Calculated properties

## LiMgSb in P63mc, hexagonal
PET-OMat-S+D3(BJ) (machine-learned potential) results
remark: without LO-TO splitting
highest optical phonon frequency at Γ: 275 cm^-1